Simulation summary

compound  case  functional  remark  result
protonolysis reaction Al(CH3)(OH)2(g) + H2O(g) → Al(OH)3(g) + CH4(g)  -  PW6B95-D3(BJ)//ωB97X-D3(BJ)  the same calculation in ωB97M-V missed its lab check on activation energies  enthalpic barrier at 298 K from infinitely separated reactants along the singlet reaction path -2.8 kJ/mol
gas-phase oxidative addition TaHCp2 + HF → TaH2Cp2F  -  r2SCAN-D4//ωB97X-D3(BJ)  the same calculation in ωB97M-V missed its lab check on activation energies; strong spin-orbit coupling is left out  enthalpic barrier at 298 K from infinitely separated reactants along the singlet reaction path -34.9 kJ/mol
gas-phase abstraction Ti(CH3CH(CH3)O)4 + OH → Ti(CH3CH(CH2)O)(CH3CH(CH3)O)3 + H2O  -  ωB97M-V//ωB97X-D3(BJ)  this method missed its lab check on activation energies  Δ‡H at 298 K (doublet PES, referenced to separated reactants) -20.8 kJ/mol
homogeneous gas reaction in which GeH(CH2CH3)3 and Zn(C2H5)2 swap ligands to yield Ge(CH2CH3)4 and ZnH(C2H5)  -  ωB97M-V//ωB97X-D3(BJ)  not checked against measurements  enthalpic barrier at 298 K from infinitely separated reactants along the singlet reaction path 135.1 kJ/mol
gas-phase silylation Ni(Me-amd)2 + SiH4 → Ni(Me-amd)(SiH3) + HMe-amd  HMe-amd: N,N'-dimethylacetamidine, Me-amd: N,N'-dimethylacetamidinate  PW6B95-D3(BJ)//ωB97X-D3(BJ)  not checked against measurements; the saddle lies below the separated products; part of the path wasn't followed, so the barrier may be higher  enthalpic barrier at 298 K from infinitely separated reactants along the singlet reaction path 70.6 kJ/mol
bimolecular oxidative-addition reaction between PtCl2(CO)2(g) and Cl2(g) producing PtCl4(CO)2(g)  -  PW6B95-D3(BJ)//ωB97X-D3(BJ)  the same calculation in ωB97M-V missed its lab check on activation energies; spin-contaminated  enthalpic barrier at 298 K from infinitely separated reactants along the singlet reaction path 199.8 kJ/mol
gas-phase protolysis MoO2(acac)2 + HCOOH → MoO2(HCOO)(acac) + Hacac  Hacac: acetylacetone (enol), acac: acetylacetonate  ωB97M-V//ωB97X-D3(BJ)  this method missed its lab check on activation energies; the saddle lies below the separated products  enthalpic barrier at 298 K from infinitely separated reactants along the singlet reaction path -10.6 kJ/mol
the gas-phase protolysis ZrF4 + CH3CH(CH3)OH → Zr(CH3CH(CH3)O)F3 + HF  -  ωB97M-V//ωB97X-D3(BJ)  this method missed its lab check on activation energies; the saddle lies below the separated products  enthalpic barrier at 298 K from infinitely separated reactants along the singlet reaction path -10.6 kJ/mol
protonolysis reaction GeH4(g) + CH3CH2OH(g) → GeH3OCH2CH3(g) + H2(g)  -  CCSD(T)//ωB97X-D3(BJ)  the same calculation in ωB97M-V missed its lab check on activation energies; its basis overbinds saddles with such heavy atoms, so the barrier is probably too low  enthalpic barrier at 298 K from infinitely separated reactants along the singlet reaction path 181.3 kJ/mol
protonolysis reaction ReF6(g) + HCl(g) → ReClF5(g) + HF(g)  -  CCSD(T)//ωB97X-D3(BJ)  the same calculation in ωB97M-V missed its lab check on activation energies; strong spin-orbit coupling is left out; its basis overbinds saddles with such heavy atoms, so the barrier is probably too low  Δ‡H at 298 K (doublet PES, referenced to separated reactants) 95.3 kJ/mol
the gas-phase oxidative addition Mo(C6H6)(CO)2 + CH3OH → MoH(C6H6)(CH3O)(CO)2  -  r2SCAN-D4//ωB97X-D3(BJ)  the same calculation in ωB97M-V missed its lab check on activation energies  enthalpic barrier at 298 K from infinitely separated reactants along the singlet reaction path -6.4 kJ/mol
protonolysis reaction SiF4(g) + HBr(g) → SiBrF3(g) + HF(g)  -  PW6B95-D3(BJ)//ωB97X-D3(BJ)  the same calculation in ωB97M-V missed its lab check on activation energies  enthalpic barrier at 298 K from infinitely separated reactants along the singlet reaction path 157.7 kJ/mol
homogeneous gas reaction in which MoCl4 and GeH4 swap ligands to yield MoHCl3 and GeH3Cl  -  PBE0-D3(BJ)//ωB97X-D3(BJ)  not checked against measurements  activation enthalpy at 298 K relative to the separated reactants on the triplet surface 96.6 kJ/mol
the gas-phase ligand exchange SiH2Br2 + BH3 → SiH3Br + BH2Br  -  r2SCAN-D4//ωB97X-D3(BJ)  not checked against measurements  enthalpic barrier at 298 K from infinitely separated reactants along the singlet reaction path 23.4 kJ/mol
homogeneous gas reaction in which MoI4 and SiH(CH3)3 swap ligands to yield MoHI3 and SiI(CH3)3  -  ωB97M-V//ωB97X-D3(BJ)  not checked against measurements  activation enthalpy at 298 K relative to the separated reactants on the triplet surface 68.4 kJ/mol
protonolysis reaction WF3I3(g) + HI(g) → WF2I4(g) + HF(g)  -  PW6B95-D3(BJ)//ωB97X-D3(BJ)  the same calculation in ωB97M-V missed its lab check on activation energies  enthalpic barrier at 298 K from infinitely separated reactants along the singlet reaction path 68.0 kJ/mol
gas-phase reaction Hf(MeCp)2(CH3)2 + cyclo[OSiH2OSiH2] → Hf(OSiH2OSiH2(cyclo[C(CH3)CHCHCHCH]))(MeCp)(CH3)2  second reactant: a molecular model of a siloxane ring of two Si; surface modeled: silica  ωB97M-V//ωB97X-D3(BJ)  not checked against measurements; part of the path wasn't followed, so the barrier may be higher  enthalpic barrier at 298 K from infinitely separated reactants along the singlet reaction path 78.6 kJ/mol
bimolecular oxidative-addition reaction between RuCl4(g) and HI(g) producing RuHCl4I(g)  -  PBE0-D3(BJ)//ωB97X-D3(BJ)  the same calculation in ωB97M-V missed its lab check on activation energies; a ground state's spin is unsure; spin-contaminated; a far lower saddle may exist  activation enthalpy at 298 K relative to the separated reactants on the triplet surface 107.0 kJ/mol
gas-phase protolysis Pt(CH3)CpCl2 + HCl → PtCpCl3 + CH4  -  ωB97M-V//ωB97X-D3(BJ)  this method missed its lab check on activation energies  enthalpic barrier at 298 K from infinitely separated reactants along the singlet reaction path 166.6 kJ/mol
the gas-phase abstraction Rh(C2H4)2(acac) + NH2 → Rh(CH3C(O)CHC(CH2)O)(C2H4)2 + NH3  acac: acetylacetonate  PW6B95-D3(BJ)//ωB97X-D3(BJ)  the same calculation in ωB97M-V missed its lab check on activation energies  Δ‡H at 298 K (doublet PES, referenced to separated reactants) 18.3 kJ/mol
homogeneous gas reaction in which SiCl(CH2CH3)2(CH3) and Zn(C2H5)2 swap ligands to yield SiCl(CH2CH3)3 and Zn(C2H5)(CH3)  -  ωB97M-V//ωB97X-D3(BJ)  not checked against measurements; a lower saddle may exist  enthalpic barrier at 298 K from infinitely separated reactants along the singlet reaction path 170.4 kJ/mol
gas-phase addition reaction of VOCl3 with Si2H6 giving V(SiH3O)(SiH3)Cl3  -  ωB97M-V//ωB97X-D3(BJ)  not checked against measurements  enthalpic barrier at 298 K from infinitely separated reactants along the singlet reaction path 110.7 kJ/mol
the gas-phase insertion MoCp2Cl2 + SiF2 → Mo(SiClF2)Cp2Cl  -  PBE0-D3(BJ)//ωB97X-D3(BJ)  the same calculation in ωB97M-V missed its lab check on activation energies; spin-contaminated  enthalpic barrier at 298 K from infinitely separated reactants along the singlet reaction path 10.3 kJ/mol
abstraction Nb(CH3)3Cl2(g) + Cl(g) → Nb(CH2)(CH3)2Cl2(g) + HCl(g)  -  PBE0-D3(BJ)//ωB97X-D3(BJ)  the same calculation in ωB97M-V missed its lab check on activation energies; the saddle lies below the separated products  Δ‡H at 298 K (doublet PES, referenced to separated reactants) -35.8 kJ/mol